First-principles data

formula  functional  remark  activation barrier from the adsorbed reactant [eV]
reaction Mo(N(CH3)2)2(NH3)* → Mo(N(CH3)2)2* + NH3* on Mo/N-terminated β-Mo2N(001)  rev-vdW-DF2  this method missed its lab check  1.14